Computed values

We ran PBEsol at r²SCAN's lattice on the H interstitial neighboring Zn on the Ga site in CuAu-I ordered In0.5Ga0.5As in P-4m2, tetragonal (mostly random alloy modeled as a (001) monolayer superlattice of In and Ga, 0 charge state, Cs point symmetry) and found that its bond length r(H–As) at the defect centre (64-site cell, one-point Brillouin-zone sampling) is 1.551 Å.